Formula & Symmetry & Case & expt. & Theory & Remark & Result \\
\hline
Ni5Si & P-62m & - & - & HSE06 & doubtful: it includes the strain energy of another functional's geometry & formation energy per atom -0.14 eV per atom \\
monoclinic ordered Sn0.5Si3.5C & Cm, No. 8 & neutral missing silicon atom (site 2 of 7), supercell size: 30 atoms & - & HSEsol & - & near-Fermi-level density of states (DOS, window half-width ≈ 0.4 eV) 0.048 states/eV per atom \\
cubic Al7Au & Fm-3m, No. 225 & zinc at the aluminum position (next to 12 Al), substituted fraction x = 1/56 & - & vdW-DF2 & - & substitutional energy 0.20 eV \\
tetragonal AgHf & P4/nmm, No. 129 & (0 0 1)-oriented surface, 13.1 Å thin film & - & r2SCAN+SOC & - & specific surface energy 2.90 J/m² \\
MgAgCuIn & F-43m & - & - & PET-OMat-S (machine-learned potential) & - & frequency of the lowest Γ-point optical mode (negative values denote imaginary frequencies) 83.77 cm^-1 \\
BaSrZrTaO6 & F-43m & - & - & MACE-MPA-0 (machine-learned potential) & - & ΘD (elastic) 329.7 K \\
tetragonal MgPd2Sc3 & P4/mmm, No. 123 & (1 1 0)-oriented surface, 9.5 Å thin film & - & HSE06 & - & near-Fermi-level density of states (DOS, window half-width ≈ 0.2 eV) 0.657 states/eV per atom \\
orthorhombic tantalum(V) oxide & Cmmm, No. 65 & antimony at the tantalum position, substituted fraction x = 1/8 & undoped Ta2O5 (phase not stated): band gap 3.9 eV & HSE06 & - & theoretical width of the largest electronic gap close to EF 3.895 eV; theoretical E_LUMO − E_HOMO 3.895 eV \\
triclinic F2NbS2 & P-1, No. 2 & neutral missing fluorine atom (site 1 of 2), supercell size: 30 atoms & - & PBEsol & - & total spin moment per cell 1 Bohr magnetons; maximum spin magnetic moment on a single atom 0.795 Bohr magnetons \\
orthorhombic In2Mg5Sr & Immm, No. 71 & (0 1 0)-oriented surface, 8.7 Å thin film & - & HSE06 & doubtful: it includes the strain energy of another functional's geometry & specific surface energy 0.62 J/m² \\
orthorhombic ordered Cd0.25Hg0.25Zn0.5Te & Amm2, No. 38 & neutral missing cadmium atom, 32-atom simulation cell, with respect to the elemental phases & - & r2SCAN+rVV10 & - & E_form 2.48 eV \\
tetragonal Al2AuCaPt & P4/nmm, No. 129 & - & - & PET-OMAD-S (machine-learned potential) & - & elastic stiffness coefficient c44 25.22 GPa; ν_VRH 0.401; vL (polycrystal) 3.826 km/s; speed of sound (shear waves, polycrystal) 1.558 km/s; ΘD (elastic) 196.3 K \\